At the PBEsol on r2SCAN+rVV10 geometries level, a slab model of the orthorhombic Pca21 Hf0.5Zr0.5O2 (101) surface (free-standing, 8 cation layers) (P ∥ c, alternating Hf/Zr planes, 1×2 cell, 3 OH⁻ (+ face) and 3 H⁺ (− face) adsorbed per 74 Å²) (remark: not checked against measurements; sensitive to the arrangement of H) shows an E_vac at the face with positive polarisation charge referenced to E_vac at the face with negative polarisation charge of 1.00 eV.

At the transition-state theory on rev-vdW-DF2//r2SCAN+rVV10 level, the etch step (*N)3SiF + HF(g) + HF(g) → (*N)2SiF2 + *NH + HF(g) (HF breaking the Si-N back bond, with a second HF as the proton's relay) on amorphous Si3N4 with 4.3 F and 4.3 NH per nm² (at the Si that starts bonded to F at 1.58, N at 1.73, N at 1.77 and N at 1.80 Å, whose 1.80 Å bond breaks, 1.16 nm² cell) (remark: r2SCAN+rVV10 missed its lab check on barriers; a lower path may exist; its edge-sharing tetrahedra may be unusually reactive; one patch of a glass that a learned potential made; one site of one small amorphous model; the surface is metastable, as it has a lower form) shows a log₁₀[k(25 °C)/s⁻¹] for reaction from the adsorbed complex of -11.0, a log₁₀[k(250 °C)/s⁻¹] for reaction from the adsorbed complex of -1.5 and a log₁₀[k(600 °C)/s⁻¹] for reaction from the adsorbed complex of 3.6.

At the BEEF-vdW on rev-vdW-DF2 geometries level, an ordered monolayer of the carboxylic acid C9H18O2 (R-COOH → RCOO* + H*, R = octyl, H* on a surface anion) on bare tetragonal SrTiO3(001), TiO2-ended (remark: this kind of calculation missed its lab check) shows a grafting density σ with the lower energy per molecule (tested at 3.3 and 4.95) of 3.30 molecules/nm².

At the r2SCAN-D4//ωB97X-D3(BJ) level, the gas-phase complex formed between AlH(CH3)2 and (CH3)2NNH2 before protolysis releases H2 and leaves Al(CH3N(CH3)NH)(CH3)2 (spin-zero state) (remark: not checked against measurements) shows a relative enthalpy ΔH at 298 K (isolated reactants taken as zero) of -120.3 kJ/mol.

At the r²SCAN level, an O atom (bonded to 3 Ga at 1.83 to 2.25 Å) in a-InGaO (In:Ga = 1:2) (defect-free quenched configuration #3) (remark: such values missed their lab check; a learned potential made the glass) shows a C_Q(¹⁷O) of 5.04 MHz and an EFG asymmetry parameter η of 0.24.

According to r2SCAN+rVV10, wurtzite AlN alloyed with Zn and Si at 16.7% and 16.7% of the cation sites, respectively (Al32Zn8Si8N48 SQS (one configuration), (0001) film strained biaxially by +3%, homogeneous +P to -P or reverse switching through the layered hexagonal structure) (remark: not checked against measurements) has an energy barrier for polarization reversal of 320.5 meV per formula unit, an energy of the switched state referenced to the as-built state, dopants staying on the same sites of -0.2 meV per formula unit and a spontaneous polarisation along c, taken as half the switched charge of 125.3 μC/cm2.

At the rev-vdW-DF2 level, solid Gd(C2H12B2N)3(thf) (C2H12B2N has SMILES [BH3-][N+]([BH3-])(C)C) (molecular crystal, space group Pca21, 8 formula units per primitive cell, an ordered model of a disordered crystal) shows a crystal density of 1.321 g/cm³, a min(a, b, c) of 10.249 Å, a second largest of the lattice parameters a, b and c of 20.319 Å and a longest lattice parameter of 21.471 Å.

According to HISS, V_O–N complex near the a-HfO2/a-SiO2 interface (d_int = 2.7 Å (in a-HfO2, from interface #1)) (remark: one site in one model; includes a wider rearrangement of the stack; a lower structure may be missing; not checked against measurements) has a nitrogen binding energy (positive when bound, relative to the free atom) for a midgap Fermi level in amorphous HfO2 of 3.22 eV.

According to LC-ωPBE-D3(BJ)/SMD//B3LYP-D4, the rupture of the Mo–N bond of MoO2(OH)-NHMoO2OH (a molecular model of the oxidised surface of molybdenum nitride) by the HF2⁻ anion in water (pathway with the entering group first bound to the metal, at 1 M etchant with 3 more explicit waters) (remark: this method missed its lab check; another path, with a much lower barrier, may be taken instead; the metal has fewer neighbors than in many solids, so may react far more easily than its film; the metal may hold too few waters; ωB97M-V's barriers on metals are below measured ones; forms with a further bridge, which can be much lower, were left out) has a Gibbs free energy of activation ΔG‡ at 25 °C for the greatest climb from the reactants or any previously reached minimum of 24.9 kJ/mol and a log10 of the per-bond transition state theory rate in s⁻¹ at 25 °C in 1 M etchant of 8.4.

According to RPBE + transition-state theory with a kT/h prefactor, an intact Si-O bond near the SiO2/4H-SiC interface on the (11-20) face (0.2 Å into the 4H-SiC from interface 1, total charge 0, reaction: Si-O + H2O → Si-OH + H-O) (remark: one path at one site in one model; may include a change elsewhere in the stack; not checked against measurements) has a lg(k_f/s⁻¹), ZPE-corrected, at 125 °C of -31.8 and a lg(k_f/s⁻¹), ZPE-corrected, at 400 °C of -13.3.

According to rev-vdW-DF2, the band of the O-H stretch of hydrogen-bonded OH bonded to two Hf (one mode per cell) at the reacting site before the step O-H* + InMe3 → O-InMe2* + CH4 on hydroxylated monoclinic HfO2(-111), with 2.3 terminal OH and 2.3 bridging OH per nm² (1.3 nm² cell) (remark: not checked against measurements) has an IR band intensity per simulation cell (electric field along the surface normal) of 38 km/mol.

According to rev-vdW-DF2, HCO adsorbed on the Ir(100) surface has a q_Bader(ads) of -0.58 e, an adsorption-induced work function shift Δφ for a surface area of 1.19 nm² per adsorbate of -0.18 eV and a highest unscaled harmonic adsorbate frequency ω_max of 2954 cm⁻¹.